Within PET-MAD-S 1.6 (machine-learned potential), SiGe (space group P63/mmc) is found to have an energy relative to the I-4m2 structure of 53.56 meV/atom.
Within PBEsol, ordered Sn₀.₅Ge₀.₅ (space group #186) is found to have an energy relative to the I-4m2 structure of -61.99 meV/atom.